Simulation summary

r²SCAN+rVV10 run on α-cristobalite SiO2(101) with a single-silanol density of 4.9 nm⁻², band of the rock of CH2 bonded to C and N (mixed with the rock of CH3 bonded to C; the 3rd highest in wavenumber of 3 such; 3 modes per cell) at the reacting site after the step O-H* + Hf(NEt2)4 → O-Hf(NEt2)3* + HNEt2, 1.6 nm² supercell (remark: the product may have lower forms) finished: share of the named motion in the band = 46 %